Computed values

Within r2SCAN, AgAl6 (space group C2/m) is found to have a volumetric mass density of 3.953 g/cm³, a ⟨dNN⟩ of 2.798 Å, a unit-cell parameter a of 9.307 Å, a lattice parameter b of 2.905 Å, a lattice parameter c of 8.415 Å and a conventional unit cell angle β of 94.98 deg. HfTaAg (space group P4/nmm) was studied in r2SCAN, where its volumetric mass density equals 13.74 g/cm³, its ⟨dNN⟩ equals 2.865 Å, its unit-cell parameter a equals 3.412 Å, its lattice parameter c equals 9.699 Å and its avg. NN distance at the Ta site (14 neighbors) equals 3.100 Å. Within r2SCAN, Rh3Al5 (space group P4mm) is found to have a volumetric mass density of 6.285 g/cm³, a ⟨dNN⟩ of 2.601 Å, a unit-cell parameter a of 2.852 Å, a lattice parameter c of 14.41 Å and an avg. NN distance at the Rh site (12 neighbors) of 2.698 Å. EuMn2Sb2 (space group P-3m1) was studied in PBEsol (remark: not the ground state), where its volumetric mass density equals 7.240 g/cm³, its ⟨dNN⟩ equals 2.693 Å, its unit-cell parameter a equals 4.218 Å, its lattice parameter c equals 7.523 Å and its avg. NN distance at the Sb site (4 neighbors) equals 2.603 Å. C2GeSi5 (space group P3m1) was studied in r2SCAN, where its volumetric mass density equals 3.286 g/cm³, its ⟨dNN⟩ equals 2.056 Å, its unit-cell parameter a equals 3.437 Å, its lattice parameter c equals 11.71 Å and its avg. NN distance at the C site (4 neighbors) equals 2.023 Å. Within r2SCAN, Co2NiSn2 (space group R3m) is found to have a volumetric mass density of 9.618 g/cm³, a ⟨dNN⟩ of 2.558 Å, a unit-cell parameter a of 4.134 Å, a lattice parameter c of 14.49 Å and an avg. NN distance at the Sn site (14 neighbors) of 2.834 Å. CoPd5GeSi2 (space group Amm2) was studied in PBEsol, where its volumetric mass density equals 9.696 g/cm³, its ⟨dNN⟩ equals 2.380 Å, its unit-cell parameter a equals 3.585 Å, its lattice parameter b equals 11.11 Å, its lattice parameter c equals 6.189 Å and its avg. NN distance at the Co site (4 neighbors) equals 2.301 Å. CsCuI2 (space group P4/nmm) was studied in HSE06, where its volumetric mass density equals 4.706 g/cm³, its ⟨dNN⟩ equals 2.998 Å, its unit-cell parameter a equals 5.483 Å, its lattice parameter c equals 10.57 Å and its avg. NN distance at the Cu site (5 neighbors) equals 2.846 Å. Experiment gives unstrained CdS (wurtzite, zincblende) a density of 4.82 g/cm³ (300 K). Within r2SCAN, rock-salt CdS (space group Fm-3m) (+0.5% uniaxial strain along [110]) is found to have a volumetric mass density of 5.885 g/cm³, a ⟨dNN⟩ of 2.726 Å, a minimum first-shell coordination distance d_min of S of 2.726 Å, a longest S–neighbour distance in the first coordination sphere of 2.734 Å and an avg. transverse strain εT of -0.150 %. Within PBEsol, FrCs3Br4Cl4 (space group Amm2) is found to have a volumetric mass density of 3.702 g/cm³, a ⟨dNN⟩ of 2.879 Å, a unit-cell parameter a of 6.745 Å, a lattice parameter b of 6.744 Å, a lattice parameter c of 21.36 Å and a mean Fr–neighbor distance (5 nearest neighbors) of 3.472 Å. Li2BaSe2 (space group I4/mmm) was studied in HSE06, where its volumetric mass density equals 4.493 g/cm³, its ⟨dNN⟩ equals 2.736 Å, its unit-cell parameter a equals 4.118 Å, its lattice parameter c equals 13.47 Å and its avg. NN distance at the Se site (4 neighbors) equals 2.557 Å. Na2TlBiIBr5 (space group P1) was studied in r2SCAN, where its volumetric mass density equals 4.620 g/cm³, its ⟨dNN⟩ equals 2.945 Å, its unit-cell parameter a equals 7.556 Å, its lattice parameter b equals 7.622 Å, its lattice parameter c equals 8.211 Å and its mean I–neighbor distance (4 nearest neighbors) equals 3.222 Å. Within r2SCAN, Pb3MgZnTe5 (space group R3m) is found to have a volumetric mass density of 7.288 g/cm³, a ⟨dNN⟩ of 3.080 Å, a unit-cell parameter a of 4.406 Å, a lattice parameter c of 54.87 Å and an avg. NN distance at the Zn site (6 neighbors) of 2.958 Å. Within r2SCAN, ordered LaHf0.5Zr0.5Ge (space group C2/m) is found to have a volumetric mass density of 7.565 g/cm³, a ⟨dNN⟩ of 2.989 Å, a mean Zr–neighbor distance (8 nearest neighbors) of 2.970 Å and a mean Hf–neighbor distance (8 nearest neighbors) of 2.957 Å. Within r2SCAN, TaNbCN (space group Imm2) is found to have a volumetric mass density of 11.19 g/cm³, a ⟨dNN⟩ of 2.230 Å, a unit-cell parameter a of 2.908 Å, a lattice parameter b of 2.915 Å, a lattice parameter c of 10.51 Å and an avg. NN distance at the Nb site (6 neighbors) of 2.272 Å. Y3LuB4 (space group Cm) was studied in r2SCAN, where its volumetric mass density equals 5.591 g/cm³, its ⟨dNN⟩ equals 2.150 Å, its unit-cell parameter a equals 7.066 Å, its lattice parameter b equals 6.366 Å, its lattice parameter c equals 6.643 Å and its conventional unit cell angle β equals 105.4 deg. BeAg2SnSe4 (space group I-4) was studied in r2SCAN, where its volumetric mass density equals 5.584 g/cm³, its ⟨dNN⟩ equals 2.387 Å, its unit-cell parameter a equals 5.992 Å, its lattice parameter c equals 10.92 Å and its avg. NN distance at the Be site (4 neighbors) equals 2.244 Å. Within PBEsol, ZrMn2Co2Cu (space group Imm2) (remark: not the ground state) is found to have a volumetric mass density of 8.543 g/cm³, a ⟨dNN⟩ of 2.422 Å, a unit-cell parameter a of 4.541 Å, a lattice parameter b of 4.851 Å, a lattice parameter c of 6.750 Å and a mean Co–neighbor distance (6 nearest neighbors) of 2.387 Å. As measured, Cs2KLuCl6 (Fm-3m) has a = 11.027 Å (elpasolite (cubic K2NaAlF6 type), powder X-ray diffraction). Within HSE06, Cs2KLuCl6 (space group Fm-3m) is found to have a volumetric mass density of 3.277 g/cm³, a ⟨dNN⟩ of 2.906 Å, a unit-cell parameter a of 11.20 Å and an avg. NN distance at the Lu site (6 neighbors) of 2.588 Å. Within r2SCAN, In2C3N6 (space group R-3c) is found to have a volumetric mass density of 3.745 g/cm³, a ⟨dNN⟩ of 1.402 Å, a unit-cell parameter a of 6.095 Å, a lattice parameter c of 28.91 Å and a mean In–neighbor distance (6 nearest neighbors) of 2.240 Å. V4C2AsP3 (space group Pm) was studied in rVV10, where its volumetric mass density equals 5.275 g/cm³, its ⟨dNN⟩ equals 2.231 Å, its unit-cell parameter a equals 5.315 Å, its lattice parameter b equals 3.075 Å, its lattice parameter c equals 7.809 Å and its conventional unit cell angle β equals 102.7 deg. Within r2SCAN, VZrTaO6 (space group P42nm) is found to have a volumetric mass density of 6.632 g/cm³, a ⟨dNN⟩ of 2.003 Å, a unit-cell parameter a of 4.742 Å, a lattice parameter c of 9.334 Å and an avg. NN distance at the Zr site (6 neighbors) of 2.098 Å. As measured, AgVO3 (orthorhombic) has a density of 5200 kg/m³. Within r2SCAN, silver metavanadate (space group R-3) is found to have a volumetric mass density of 5.787 g/cm³, a ⟨dNN⟩ of 1.862 Å, a unit-cell parameter a of 5.025 Å, a lattice parameter c of 16.28 Å and a mean Ag–neighbor distance (6 nearest neighbors) of 2.428 Å. In the lab, SnTe (cubic, Fm-3m) shows a density of 6.45 g/cm³. Within PBEsol, tin(II) telluride (space group Pnma) is found to have a volumetric mass density of 6.789 g/cm³, a ⟨dNN⟩ of 2.958 Å, a unit-cell parameter a of 8.474 Å, a lattice parameter b of 4.406 Å, a lattice parameter c of 6.454 Å and an avg. NN distance at the Sn site (8 neighbors) of 3.307 Å. Within r2SCAN, LaLuFe2O6 (space group R32) is found to have a volumetric mass density of 7.392 g/cm³, a ⟨dNN⟩ of 2.055 Å, a unit-cell parameter a of 5.536 Å, a lattice parameter c of 13.24 Å, a mean La–neighbor distance (9 nearest neighbors) of 2.642 Å and a mean Lu–neighbor distance (9 nearest neighbors) of 2.562 Å. As measured, TiS2 (C6, P-3m1) has a density of 3.27 g/cm³. titanium(IV) sulfide (space group Pbcn) was studied in HSE06, where its volumetric mass density equals 3.264 g/cm³, its ⟨dNN⟩ equals 2.316 Å, its unit-cell parameter a equals 5.452 Å, its lattice parameter b equals 6.984 Å, its lattice parameter c equals 5.986 Å and its avg. NN distance at the S site (3 neighbors) equals 2.424 Å. Ta3AlB8 (space group P6/mmm) was studied in r2SCAN, where its volumetric mass density equals 10.09 g/cm³, its ⟨dNN⟩ equals 1.974 Å, its unit-cell parameter a equals 3.048 Å, its lattice parameter c equals 13.43 Å and its avg. NN distance at the Ta site (12 neighbors) equals 2.445 Å. Experiment gives ZrSiO4 (zircon, I41/amd) a density of 4.7 g/cm³ (mineral). Within HSE06, ZrSiO4 (space group I-4m2) is found to have a volumetric mass density of 2.187 g/cm³, a ⟨dNN⟩ of 1.674 Å, a unit-cell parameter a of 8.226 Å and an avg. NN distance at the Zr site (4 neighbors) of 1.942 Å. OsPdP (space group F-43m) was studied in r2SCAN, where its volumetric mass density equals 12.57 g/cm³, its ⟨dNN⟩ equals 2.413 Å, its unit-cell parameter a equals 5.573 Å and its avg. NN distance at the P site (8 neighbors) equals 2.413 Å. Mg2GeS4 (space group Fd-3m) was studied in r2SCAN, where its volumetric mass density equals 3.028 g/cm³, its ⟨dNN⟩ equals 2.342 Å, its unit-cell parameter a equals 10.30 Å and its mean first-shell distance ⟨R⟩ for the S site equals 2.254 Å. Within r2SCAN, ordered In0.6Al0.4As (space group I-4m2) is found to have a volumetric mass density of 4.920 g/cm³, a ⟨dNN⟩ of 2.553 Å, a unit-cell parameter a of 4.192 Å, a lattice parameter c of 29.69 Å and an avg. NN distance at the As site (4 neighbors) of 2.570 Å. Within r²SCAN+D3(BJ), Tl4O4ClFI2 (space group Fmm2) is found to have a volumetric mass density of 7.256 g/cm³, a ⟨dNN⟩ of 2.365 Å, a unit-cell parameter a of 7.566 Å, a lattice parameter b of 8.368 Å, a lattice parameter c of 17.20 Å and a mean Cl–neighbor distance (2 nearest neighbors) of 2.640 Å.